First-principles data

- Ba₃Al₅ (P6₃/mmc): GGA-PBE volume 29 Å³/atom
- Li3CuSiS4 (Pnma), P on S's site: the study of a defect in HSE06 (on r2SCAN's structures) HSE06 donor charge transition level below the conduction band minimum 3.10 eV, HSE06 defect acceptor level above the VBM 1.00 eV, HSE06 ionization energy of the deepest defect level, measured from the nearer band edge 1.00 eV
- BaCoRuAs2 (I-4m2): r2SCAN+rVV10 ρ 7.35 g/cm³, formation energy with respect to competing phases 13 meV per atom, cohesive energy 4.72 eV atom⁻¹, total DOS at the Fermi energy 0.44 per eV per atom
- Pb2BeO3 (P321): HSE06+D3 volume 18 Å³/atom
- Ca₄CdO₅ (I4/m): r2SCAN meta-GGA magnetization M 0.0 Bohr magnetons per atom
- Cs₂Pt₃Ge₄ (Ibam): r2SCAN+rVV10 volume 27 Å³/atom
- Ca₂YNbO₆ (R3): r2SCAN meta-GGA ρ 4.35 g/cm³, formation energy with respect to competing phases 20 meV per atom, cohesive energy 6.55 eV atom⁻¹
- wurtzite zinc(II) sulfide (P6₃mc), neutral Zn vacancy defect (Vac_Zn), Zn-rich regime: r2SCAN meta-GGA formation energy E_f 4.6 eV
- Ac₂HfTe₅ (Pnma), H in an interstitial position (Hᵢ): r2SCAN, against HSE06's band edges donor ionization energy ΔED from the conduction band edge 0.70 eV, acceptor level position above Ev 0.46 eV, min(ET − EV, EC − ET) for the deepest defect level 0.46 eV
- alpha-lithia: r2SCAN meta-GGA formation enthalpy -2.0 eV atom⁻¹ [experimental value: formation enthalpy = -143.1 kcal/mol (298.15 K)]
- β-manganese(IV) oxide (P4₂/mnm), face: (1 0 0): r2SCAN meta-GGA reaction Gibbs energy ΔG of the OH-to-O step 1.75 eV, OH adsorption free energy 1.49 eV
- CeGd₂O₄Cl (I4̄m2): r2SCAN meta-GGA volume 19 Å³/atom